We ran PBEsol on PdNi4 (I4/mmm) and found that its elastic constant C13 is 187.1 GPa, its elastic constant C33 is 277.3 GPa, its elastic constant C44 is 135.7 GPa, its largest spin moment on one atom is 0.693 μB, its Poisson's ratio (Hill average) is 0.314 and its longitudinal speed of sound in a polycrystal is 5.884 km/s.
When Pb-site W (W_Pb) in B1 PbS (1 in every 16 substituted) is calculated with BLYP (remark: doubtful: it includes the strain energy of another functional's geometry), the substitution energy is 3.5 eV.
We ran HISS on a neutral Hf vacancy (V_Hf) (site 2 of 3) in Sc3Hf5N8 (#166) (32 atoms per supercell) and found that its density of states within about 0.4 eV of the Fermi level is 0.163 states/eV per atom.
We ran MS1 on Ni substituting for Al in β-Al2TiO5 (Cmcm) (8.33% Ni) (remark: doubtful: the result may owe much to the strain of another method's geometry) and found that its largest spin moment on one atom is 0.902 μB.